formula  symmetry  case  functional  E_CBM − ESS (lowest unoccupied surface state) [eV]  isotropic surface stress f (tensile positive) [N/m]
monoclinic Zn2Ni3O8 (201) surface  C2/m  outermost layer half a plane of Ni, subsurface 2 O  r2SCAN+U  0.49  0.1